Computed values

crystal & case & method & remark & ⁶⁹Ga isotropic HFC constant [MHz] & ⁶⁹Ga hyperfine tensor principal component with the smallest absolute value [MHz] & intermediate-magnitude principal value of the ⁶⁹Ga hyperfine tensor [MHz] & largest-magnitude principal value of the ⁶⁹Ga hyperfine tensor [MHz] \\
\hline
amorphous Ga-Zn-O with Ga:Zn = 1:1 & Ga atom (neighbours O at 1.85, 1.87 and 1.90 Å; H at 1.63 Å; nearest metal Zn at 2.95 Å; 1.63 Å from the defect) at an O vacancy holding one H (charge 0; as H on metal; the missing O was bonded to 3 Ga; nearest metals Ga at 1.9 Å, Ga at 2.0 Å, Ga at 2.4 Å, Zn at 2.9 Å and Zn at 3.4 Å) & LAK on r2SCAN geometries & not checked against measurements; a learned potential made the glass; it may ionize in a larger cell; the isotropic part lacks core polarization; this form is never the stable one in HSE06 & 1446 & 1414 & 1415 & 1509 \\
InGaZnO4 quenched into the amorphous state at 3 K ps⁻¹ & Ga atom (neighbours O at 1.84, 1.84 and 1.87 Å; H at 1.62 Å; nearest metal Ga at 3.01 Å; 1.62 Å from the defect) at an O vacancy holding one H (charge 0; as H on metal; the missing O was bonded to 1 In, 1 Ga and 2 Zn; nearest metals Ga at 2.0 Å, In at 2.1 Å, Zn at 2.1 Å, Ga at 2.9 Å and Zn at 3.3 Å) & LAK on r2SCAN geometries & not checked against measurements; a learned potential made the glass; the isotropic part lacks core polarization; this form is never the stable one in HSE06 & 141 & 134 & 135 & 154 \\
Ga2O3 with an amorphous structure & Ga atom (neighbours O at 1.77, 1.81, 1.86 and 1.90 Å; nearest metal Ga at 2.82 Å; 5.41 Å from the defect) at an O vacancy holding one H (charge 0; as H on metal; the missing O was bonded to 3 Ga; nearest metals Ga at 1.5 Å, Ga at 2.0 Å, Ga at 3.0 Å, Ga at 3.2 Å and Ga at 3.3 Å) & HSE06 on r2SCAN geometries & not checked against measurements; a learned potential made the glass; this method's Ga and In couplings were 30 to 70% too small in two measured radicals; the isotropic part lacks core polarization; this form is never the stable one in HSE06 & 50.3 & 48.5 & 48.6 & 53.7 \\
amorphous InGaZnO_x (In/Ga/Zn molar ratio 2/1/1) & Ga atom (neighbours O at 1.84, 1.92, 1.92 and 2.13 Å; H at 1.70 Å; nearest metal Zn at 3.08 Å; 1.69 Å from the defect) at an O vacancy holding one H (charge 0; as H on metal; the missing O was bonded to 1 In, 1 Ga and 1 Zn; nearest metals Ga at 1.7 Å, Zn at 1.9 Å, In at 2.5 Å, In at 3.7 Å and In at 3.9 Å) & LAK on r2SCAN geometries & not checked against measurements; a learned potential made the glass; it may ionize in a larger cell; the isotropic part lacks core polarization; this form is never the stable one in HSE06 & 250 & 238 & 238 & 275 \\
amorphous Ga-Zn oxide (Ga:Zn = 5:1) & Ga atom (neighbours O at 1.86, 1.92, 1.92, 2.04 and 2.13 Å; nearest metal Ga at 3.01 Å; 4.83 Å from the defect) at an O vacancy with two H 2.3 and 2.4 Å away (charge +1; as H2; the missing O was bonded to 3 Ga; the metals nearest to the vacant site are Ga at 1.7 Å, Ga at 2.6 Å, Ga at 2.8 Å, Ga at 2.9 Å and Ga at 3.4 Å) & r2SCAN & not checked against measurements; a learned potential made the glass; this method's Ga and In couplings were 30 to 70% too small in two measured radicals; the isotropic part lacks core polarization; this form is never the stable one in HSE06 & 70.2 & 68.1 & 68.4 & 74.1 \\